Computed values

Q: What does DFT-PBEsol give for β-MgPd3 (Pm-3m, no. 221)?
A: The electron-phonon mass enhancement parameter λ is 0.284 and the 300 K electron mean free path is 12.13 nm.

Q: What does DFT-r2SCAN give for NaCl-type ScSb (at 6 GPa)?
A: The electron-phonon mass enhancement parameter λ is 0.096 and the 300 K electron mean free path is 33.94 nm.

Q: What does DFT-r2SCAN give for body-centered cubic Mo (at 10 GPa)?
A: The electron-phonon mass enhancement parameter λ is 0.408 and the 300 K electron mean free path is 14.20 nm.
As measured, Mo (bcc, Im-3m) at ambient pressure has an electron–phonon coupling constant of 0.41 (by McMillan's formula, from McMillan equation with mu* = 0.13).

Task: estimate the DFT-PBEsol result for B2 RuTi (Pm-3m).
Answer: electron-phonon mass enhancement parameter λ 0.140 and 300 K electron mean free path 34.07 nm

Task: estimate the DFT-PBEsol result for B2 MgAu (Pm-3m).
Answer: electron-phonon mass enhancement parameter λ 0.371 and 300 K electron mean free path 16.48 nm

Task: estimate the DFT-r2SCAN result for face-centered cubic Au.
Answer: electron-phonon mass enhancement parameter λ 0.207 and 300 K electron mean free path 30.59 nm
Experiment gives it an electron–phonon coupling constant of 0.13 (femtosecond pump-probe reflectivity).

Task: estimate the DFT-PBEsol result for bcc Rb.
Answer: electron-phonon mass enhancement parameter λ 0.167 and 300 K electron mean free path 18.75 nm

Q: What does DFT-r2SCAN give for B2 RuAl (Pm-3m)?
A: The electron-phonon mass enhancement parameter λ is 0.389 and the 300 K electron mean free path is 8.750 nm.

Task: estimate the DFT-r2SCAN result for fcc Ir (Fm-3m).
Answer: electron-phonon mass enhancement parameter λ 0.430 and 300 K electron mean free path 8.525 nm
Experimentally, it has an electron–phonon coupling constant of 0.34 (by McMillan's formula, from Tc and Debye temperature with mu* = 0.13).

Task: estimate the DFT-PBEsol result for delta-AuSn (P63/mmc, no. 194) (+0.8% biaxial strain in the (11-20) plane).
Answer: electron-phonon mass enhancement parameter λ 0.490 and 300 K electron mean free path 10.45 nm

Task: estimate the DFT-PBEsol result for rocksalt ScAs.
Answer: electron-phonon mass enhancement parameter λ 0.118 and 300 K electron mean free path 27.75 nm

Task: estimate the DFT-r2SCAN result for rocksalt YSe.
Answer: electron-phonon mass enhancement parameter λ 1.062 and 300 K electron mean free path 2.563 nm